Crystal; Case; Method; Remark; ²⁷Al Fermi contact coupling A_iso [MHz]; Axial part b of the aluminum-27 hyperfine interaction (A∥ = A_iso + 2b) [MHz]
corundum (Al2O3); N in an interstitial position (N_i), charge +1, spin 1, about C1 symmetry, nucleus: Al with 6 O at 1.79 to 1.99 Å, 2.4 Å from the atom with the most spin; DD-PBE0 on HSE06 geometries; "a lower, rearranged state exists; the ground state is unsure; the isotropic part lacks core polarization"; 10.1; 2.06